Calculated properties

Within PBE+rVV10L, CoFeMn2 [P4/mmm] is found to have a net spin moment of 1.76 μB/atom.